First-principles data

LAK on r2SCAN geometries predicts that an In atom (bonded to 6 O at 2.10 to 2.34 Å) in non-crystalline InGaZnO4 formed by cooling at 3 kelvin per picosecond (defect-free, quenched sample 7) (remark: such values missed their lab check, which had only other elements; a learned potential made the glass; the sign means little, as η is near 1) has a ¹¹⁵In NMR quadrupolar coupling parameter C_Q of -179 MHz.